Crystal & Space group & System & Method & Remark & Result \\
\hline
excess hydrogen atom in a-Ni50Zr50 & - & one simulation box, energy maximum along the lowest-barrier percolating route, surrounded by Zr at 1.93, 1.96 and 1.97 Å, before zero-point correction & r²SCAN & this method missed its lab check on diffusion barriers; for H in metallic glasses such barriers are mostly above the measured ones; a learned potential made the glass & activation energy of permeability (per atom, from H2 gas) -0.13 eV; diffusion activation energy 0.79 eV \\
coherent, periodic (111) multilayer of perovskite-phase SrTiO3 and SrSnO3 & - & 2 and 2 cation planes in turn, stress-free, space group Pc, pseudocubic axes a ≤ b ≤ c, single domain at 0 K and fixed strain & DFT-LDA & the same calculation in r2SCAN+rVV10 missed its lab check; omits the quantum motion that keeps real SrTiO3 non-polar & dielectric constant κ normal to the layers, averaged over the field range ±1 MV/cm 31.7; polarization induced by 1 MV/cm (normal to the layers, in the stiffer sense) 2.69 μC/cm²; energy density stored at 1 MV/cm (normal to the layers, in the stiffer sense) 1.34 J/cm³; polarization induced by 1 MV/cm (normal to the layers, in the softer sense) 2.75 μC/cm²; energy density stored at 1 MV/cm (normal to the layers, in the softer sense) 1.39 J/cm³ \\
diamond cubic Si & Fd-3m & Au on Si's site next to B on Si's site, charge 0, Cs but nearly C3v symmetry, local vibrational mode: the 2nd highest of 2 & r²SCAN & the ground state's spin is unsure; a nearby empty level may soften the modes too much; another spin is lower in r2SCAN & harmonic vibrational frequency shift on substituting ¹⁰B for the defect's ¹¹B 22.6 cm-1; change in harmonic wavenumber when one silicon-28 atom 2.06 Å from the defect's boron is replaced by silicon-30 -2.6 cm-1 \\
AlN(0001) with three NH2 and one NH3 per four surface Al atoms & - & reaction N-H* + MoO2Br2 → N-MoO2Br* + HBr, 1.00 nm² supercell, gas pressure 10 Pa & transition-state theory on optB88-vdW//r2SCAN+rVV10 & not checked against measurements; the adsorbed by-product has given its proton to another atom; the polar slab has an unscreened field & EA (Arrhenius) for volatile product desorption at 250 °C 0.45 eV; log10[k_des(product) (s⁻¹)] at 250 °C 11.5 \\
IGZO & P2/m & Ga–vacancy defect pair (GaZn–VZn), Ga and Zn ordered in rows, charge 0, spin 1/2, about Cs symmetry, nucleus: Zn with 4 O at 1.96 to 2.02 Å, 4.38 Å from the atom with the most spin & PBEsol on HSE06 geometries & this charge is never the stable one & zinc-67 nuclear quadrupole coupling constant (NQCC) 6.11 MHz; ∫(ρ↑ − ρ↓) dV over the atom's Voronoi cell 0.008 electrons \\
O-precovered Ru(0001) (0.25 ML, hcp sites, 2×2) & - & Ru atom (bonded to 10 C) of intact adsorbed RuCp2, adsorbed at an areal density of 0.99/nm² & PBEsol ΔSCF on r2SCAN+rVV10 geometries & not checked against measurements; less sure for a transition metal in a compound & core-level Ru 3d5/2 binding-energy shift (relative to Ru bonded to 10 C in gaseous RuCp2, after adding the adsorbate-free surface's work function) -0.32 eV \\
amorphous oxide with a metal composition of In:Ga:Zn = 1:1:4 & - & O atom (bonded to 1 Ga and 3 Zn; 3.25 Å from the defect) at an O vacancy holding one H (charge +1; as H on metal; the missing O was bonded to 1 In, 1 Ga and 2 Zn; nearest metals Ga at 1.9 Å, Zn at 2.0 Å, In at 2.5 Å, Zn at 2.6 Å and Zn at 3.3 Å) & r²SCAN & such values missed their lab check; a learned potential made the glass & ¹⁷O NMR quadrupolar coupling parameter C_Q 2.26 MHz; η (EFG) 0.71 \\
amorphous TiO2 with 4.1 OH/nm² & - & HfCl4 adsorbed on a full inhibitor layer of 3-hexyne (bound by hexyne + H* → C6H11*; 2.7 per nm²), less one molecule per cell,, 1.46 nm² supercell, gas pressure 10 Pa & transition-state theory on rev-vdW-DF2//r2SCAN+rVV10 & not checked against measurements; one patch of a glass that a learned potential made; with estimated vibrations & log10 of the equilibrium fractional coverage of the molecular (non-dissociated) precursor state at 250 °C, ignoring its reactions 0.0 \\
hydroxyl-covered (0001) face of alpha-Al2O3 bearing 15.3 bridged OH groups per square nanometre & - & O atom (in a molecule with no bond to the surface; bonded to C; accepting 2 H bonds from O) of intact adsorbed HCOOH, adsorbed at an areal density of 0.73/nm² & r2SCAN ΔSCF on r2SCAN+rVV10 geometries & not checked against measurements & O 1s core-level shift with respect to C-bound O in gaseous HCOOH -1.95 eV; initial-state O 1s chemical shift referenced to C-bonded O in the free HCOOH molecule -0.66 eV; screening contribution to the O 1s binding energy shift with respect to O bound to C in gaseous HCOOH -1.29 eV \\
slab model of the orthorhombic Pca21 Hf0.5Zr0.5O2 (100) surface (free-standing, 2 cation layers) & - & polar c axis, alternating Hf/Zr planes, 2 × (O → 2 F) per 26 Å² surface cell on each side & PBEsol on r2SCAN+rVV10 geometries & not checked against measurements & surface energy per unit area (mean of both faces, relative to the crystal and free HF and H2O at 0 K) -1.03 J m-2; energy measured from bulk monoclinic (P21/c) and reservoirs of free HF and H2O at 0 K -761.1 meV per cation; bulk energy of the parent phase with respect to monoclinic P21/c bulk 55.2 meV per cation; ΔE_vac (P+ surface minus P− surface) 0.07 eV \\
Ca-Ti co-doped wurtzite AlN with 4.17% Ca and 4.17% Ti on the cation sites & - & zero stress, single Al44Ca2Ti2N48 SQS, lowest-energy unconstrained switching path found, 48 f.u. reversed & r2SCAN+rVV10 & - & average volume per cation in the transition-state structure 21.76 Å^3; c/a ratio at the saddle point 1.606; calculated electronic band gap (at the transition state) 2.80 eV \\
beta-silicon nitride & - & B–H defect pair (B(Si)–H(i)), net spin moment: 0 μB for charge 0, 1 μB for charge -1, metastable defect configuration for charge 0 & DD-r2SCAN & a lower electronic state was found; one charge is never the lowest (negative U); the carrier changes its orbital on the way; one vibration describes it poorly; such barriers missed their lab check, and real ones can be far lower & classical h⁺ capture barrier (CCD curve crossing, q_initial = -1) 0.04 eV \\
gaseous Y(OH)2 & - & name: dihydroxoyttrium & ωB97M-V//ωB97X-D3(BJ) & - & Y(5s) character of the hole left by vertical ionisation 72 %; Y(4d) character of the hole left by vertical ionisation 13 %; fraction of the vertically ionized orbital outside the occupied free-atom shells 13 %; root-mean-square radius of the orbital emptied on vertical ionisation 2.1 angstrom \\
Si2H6* dissociation to SiH3SiH2* + H* on F/Mo(110) with 10.7 F atoms/nm² & - & lateral cell area: 1.12 nm² & r2SCAN+rVV10//rev-vdW-DF2 & the same calculation in rev-vdW-DF2 missed its lab check on clean surfaces' barriers; the layer rearranges into a higher form than its reference, and a lower one may exist; the layer has a lower arrangement that the search missed & activation barrier for the back reaction starting from separately adsorbed products 2.13 eV \\
aqueous conversion of [Ce(SO4)2(H2O)6]⁻ (tricapped trigonal prismatic, doublet, ligand bound by 3 sulfuryl O) to [Ce(SO4)2(H2O)5]⁻ (capped square antiprismatic, doublet, ligand bound by 4 sulfuryl O) & - & balanced by liquid water; ligand, in any protonation state: sulfate & PBE0-D3(BJ)/SMD//B3LYP-D4 with no outer waters & not checked against measurements & ΔG° at 25 °C -5.0 kJ/mol \\
gaseous IrCl(CO)2 & - & name: dicarbonylchloroiridium & ωB97M-V without VV10//ωB97X-D3(BJ) & not checked against measurements & rotationally averaged electronic polarisability in the static limit 12.0 Å^3 \\